Calculated properties

HfZr2CN2 in I4mm by DFT-PBE → lattice parameter a 3.257 angstrom, c 13.91 angstrom, calculated density 9.022 g/cm3, avg. NN distance r$_{NN}$ 2.287 angstrom, minimum interatomic distance 2.258 angstrom
tetragonal GeSi$_3$O$_8$ in P$\bar{4}$, no. 81, point defect Al$_\text{Si}$ (site 2 of 2), 1/6 substitution by DFT-r2SCAN → net spin magnetization integrated over the cell 1 Bohr magnetons, maximum local spin moment 0.162 Bohr magnetons